First-principles data

WHfS5 (Pmn21, no. 31), P = 2.5 GPa by DFT-PBE => near-Fermi-level density of states (DOS, window half-width ≈ 0.4 eV) 0.356 states/eV per atom
skutterudite Os4SrSb12 by DFT-PBE (remark: doubtful) => near-Fermi-level density of states (DOS, window half-width ≈ 0.4 eV) 0.521 states/eV per atom
Ba2YCu3O8 (P4/mmm), +1% biaxial strain in the (001) plane by DFT-r2SCAN => near-Fermi-level density of states (DOS, window half-width ≈ 0.4 eV) 0.461 states/eV per atom, ΔE vs. the undeformed cell 2.202 meV atom⁻¹, mean in-plane stress σ_∥ (positive = tensile) 3.260 GPa
ordered PtNiGe0.75Si1.25 (Pm, no. 6), +3.6% strain applied along the [010] axis by DFT-PBE => near-Fermi-level density of states (DOS, window half-width ≈ 0.4 eV) 0.287 states/eV per atom
Sn2Si4C5Ge (P3m1, no. 156) by PBEsol+D3(BJ) => near-Fermi-level density of states (DOS, window half-width ≈ 0.4 eV) 0.131 states/eV per atom
Nb3ZrO8 (Cmmm, no. 65) by DFT (LDA) => near-Fermi-level density of states (DOS, window half-width ≈ 0.4 eV) 0.521 states/eV per atom, Voigt–Reuss–Hill shear modulus 74.13 GPa, VRH Young's modulus 202.7 GPa, ν (Hill average) 0.367, longitudinal sound velocity v_l (polycrystalline) 7.746 km s⁻¹, polycrystalline transverse sound velocity 3.551 km s⁻¹
TiNbTaN3 (P-6m2, no. 187), +2% strain applied along the [11-20] axis by DFT-PBEsol => near-Fermi-level density of states (DOS, window half-width ≈ 0.4 eV) 0.369 states/eV per atom
LiScZn2O4 (P4/mmm) by DFT-PBE => near-Fermi-level density of states (DOS, window half-width ≈ 0.4 eV) 0.058 states/eV per atom